Q: What does r2SCAN meta-GGA give for GaIrMgSr (R3m)?
A: The volume is 24 Å³ per atom.

Q: What does HSE06 hybrid DFT give for Sn4SSe7 (P3m1)?
A: The calculated band gap is 0.9 eV.